Simulation summary

Calculations on Y at the bcc Mo Σ9 (221)[1-10] symmetric tilt GB (most stable site, one solute atom per 0.89 nm²) with DFT (r2SCAN) yield a solute-to-nearest-Mo distance for the Y solute of 2.87 Å, a Bader charge of the Y solute of 1.47 e and a Voronoi volume of the Y solute of 20.7 Å3.